{"compound": "In4Bi3Sb", "space_group": "P-43m", "method": "DFT-HSE06", "computed energy band gap [eV]": 0.0}
{"compound": "NiTe5", "space_group": "P2/m", "method": "DFT-HSE06", "computed energy band gap [eV]": 0.0}
{"compound": "PdNi4S8", "space_group": "F-43m", "system": "(001) surface, 4.7 Å film", "method": "DFT-HSE06", "computed energy band gap [eV]": 0.5}
{"compound": "RhPt2Al3(110) surface", "space_group": "P4/mmm", "system": "d_slab = 8.2 Å", "method": "DFT-r2SCAN", "computed energy band gap [eV]": 0.0}